First-principles data

Crystal, Space group, System, Functional, Remark, Result
an O vacancy near the interface of amorphous HfO2 on amorphous InGaZn4O7, -, "1.0 Å into the amorphous HfO2 from interface 1, total charge 0, reaction: the O vacancy + H2 → 2 H on its cations", r2SCAN + transition-state theory with a kT/h prefactor, one path at one site in one model; not checked against measurements, log10(k_rev/s⁻¹) with zero-point energy correction at 125 °C -6.8; log10(k_rev/s⁻¹) with zero-point energy correction at 400 °C 1.5
"hydroxyl-terminated α-Al₂O₃(0001), 15.3 bridging OH per nm²", -, "reaction O-H* + GaMe3 → O-GaMe2* + CH4 (first ligand exchange), slab model with a 1.37 nm² lateral cell", transition-state theory on HSE06-D3(BJ)//r2SCAN+rVV10, r2SCAN+rVV10 missed its lab check on barriers, "log k (base 10, s⁻¹) referenced to the adsorbed state, T = 100 °C -1.4; log k (base 10, s⁻¹) referenced to the adsorbed state, T = 200 °C 1.6; log k (base 10, s⁻¹) referenced to the adsorbed state, T = 300 °C 3.6; log k (base 10, s⁻¹) referenced to the adsorbed state, T = 400 °C 5.0"
bare W(110), -, "reaction MoOF4 → MoOF3* + F*, 1.13 nm² cell, gas at 10 Pa", transition-state theory on optB88-vdW//r2SCAN+rVV10, r2SCAN+rVV10 missed its lab check on sticking probabilities; a lower path may exist; other bonds change too; the adsorbed molecule has a nearly broken bond; with estimated vibrations, "log10 of the site-normalized net reaction rate in s⁻¹ at 150 °C, with competing channels neglected 4.3; log10 of the site-normalized net reaction rate in s⁻¹ at 250 °C, with competing channels neglected 4.2; log10 of the site-normalized net reaction rate in s⁻¹ at 350 °C, with competing channels neglected 4.2; log10 of the site-normalized net reaction rate in s⁻¹ at 450 °C, with competing channels neglected 4.0"
α-cristobalite SiO₂(101) surface with 4.9 single silanol groups per nm², -, "C atom (in C2H6InO3; bonded to 2 H, O and In) of the adsorbed product of the step O-InMe2* + O3 → O-InMe(CH2-OOOH)* (earlier: InMe3 binds at O-H and loses Me as CH4), surface concentration Γ = 0.61 nm⁻²", r2SCAN ΔSCF on r2SCAN+rVV10 geometries, not checked against measurements; the product may have lower forms, C 1s CLS (ref.: C bonded to 3 H and In in InMe3 gas) 1.43 eV; initial-state part of the C 1s shift (relative to C bonded to 3 H and In in gaseous InMe3) 2.16 eV; final-state (screening) part of the C 1s shift (relative to C bonded to 3 H and In in gaseous InMe3) -0.73 eV
"OH-terminated m-HfO₂(1̄11) (terminal OH: 2.3 nm⁻², bridging OH: 2.3 nm⁻²)", -, "surface Hf atom (bonded to 6 O, and to N of the adsorbate; 1.5 Å below the adsorbate-free surface's top heavy atom) beside intact adsorbed ZrCp(NMe2)3, surface concentration Γ = 0.76 nm⁻²", PBEsol ΔSCF on r2SCAN+rVV10 geometries, "its lab check passed, but had no case like this; its calibration, in a metal, may not carry over; less sure for a transition metal in a compound", Hf 4f7/2 XPS peak position on a binding-energy scale zeroed at the adsorbate-free surface's vacuum level and calibrated with one measured line 21.05 eV
CH₃ adsorbed on the Cu-precovered Al-terminated θ-CuAl₂(001) surface (21.9 Cu atoms/nm²), -, slab area 1.46 × 10⁻¹⁴ cm² per cell, RPBE//rev-vdW-DF2, the same calculation in rev-vdW-DF2 missed its lab check on clean surfaces; the surface itself rearranges; the layer rearranges into a lower form than its reference; the layer has a lower arrangement that the search missed; the layer is metastable, binding energy to the surface (negative if bound) -0.62 eV; shift in adsorption energy vs. the clean surface (positive if weaker) 1.33 eV
YCl₂⁺ + NCO + 2e⁻ channel in electron ionization of gas-phase YCl₂(NCO), -, -, PBE0-D3(BJ)//ωB97X-D3(BJ), not checked against measurements, 0 K thermochemical threshold energy 11.81 eV
wurtzite ZnO with 41.7% Mg on the cation sublattice, -, "stress-free, single Zn₂₈Mg₂₀O₄₈ special quasirandom structure, collective polarization reversal through the hexagonal-BN-like intermediate", DFT (PBEsol), the same calculation in r2SCAN+rVV10 missed its lab check; real films switch at far lower fields, forward intrinsic coercive field (maximum-slope estimate from the switching path) 11.0 MV/cm; intrinsic E_c from the steepest slope of the path (backward) 11.1 MV/cm
fully strained GaP on Si(001), -, mean line of the regular Ga atoms inside the GaP in a stack, HSE06 ΔSCF, one small model of the interface, "difference of the Ga 2p binding energy from that of gaseous GaCl3 (the solid's counted from the valence band maximum of Si, and the gas's from the vacuum level) -9.28 eV"
gas-phase reaction Mg(OtBu)2 → Mg(OH)(OtBu) + Me2C=CH2, -, -, PBE0-D3(BJ), -, "absolute value of the TS imaginary frequency 1646 cm-1; interatomic distance between carbon and hydrogen in the transition state, for the bond that breaks 1.505 Å; interatomic distance between oxygen and carbon in the transition state, for the bond that breaks 1.735 Å; d_TS(O-H), forming bond 1.149 Å"
wurtzite AlN, P63mc, "S on N's site next to a vacancy of N, charge 0, atom: S with 4 Al at 2.21 to 2.31 Å, part of the defect", r2SCAN ΔSCF, "such values missed their lab check, which had only other elements", "S 2p binding energy minus that of sulfur substituting for nitrogen in charge state +1 -0.58 eV; S 2p BE shift due to initial-state effects, relative to the S-on-N defect at q = +1 -0.43 eV; final-state relaxation contribution to the S 2p BE shift (reference: S on the N sublattice at charge +1) -0.15 eV"
gas-phase dissociative electron attachment e⁻ + ZrCl3(OMe) → ZrCl3⁻ + OCH3, -, -, ωB97M-V//ωB97X-D3(BJ), not checked against measurements; a ground state's spin is unsure, 0 K thermochemical threshold energy 3.52 eV
"Ge(100)-(2×1) with coadsorbed OH and H (one pair per dimer, all OH along one edge of the dimer row)", -, "gain peak (mostly the rock of CH3 bonded to N; the higher in wavenumber of 2 such) in the infrared difference spectrum (after less before, reacting groups only, field normal to the surface, 20 cm-1 line width) of the step O-H* + Hf(NMe2)4 → O-Hf(NMe2)3* + HNMe2, computational cell 1.3 nm² in area", r2SCAN+rVV10, "not checked against measurements; this method's intensities are noisy on Si and Ge, and weak ones by twofold or more; the product may have lower forms", IR intensity gained per cell (single-line equivalent at equal height) 18 km/mol
free-standing fluorite (Fm-3m) CeO₂(110) slab with 9 cation layers, -, nothing adsorbed on either face, r2SCAN+rVV10, not checked against measurements, "surface formation energy (mean of both faces) 1.4 J m⁻²; energy relative to the bulk cubic (fluorite, Fm-3m) phase 415.0 meV per cation; size of the vacuum-level shift from one face to the other 0.00 eV"
D022 TaNi3, I4/mmm, r2SCAN structure, HSE06 hybrid DFT, -, average Fermi velocity 6.85 ×10⁵ m/s
dissociation of C₅H₈O₂ into H⁺ and C₅H₇O₂⁻ in aqueous solution, -, "ligand, in any protonation state: acetylacetonate", r2SCAN-D4/SMD//B3LYP-D4 with no outer waters and a literature proton hydration energy, the same calculation in ωB97M-V/SMD missed its lab check; the method's mean absolute error on like measurements is 3.4 log units, ionisation constant pKa at 25 °C 11.2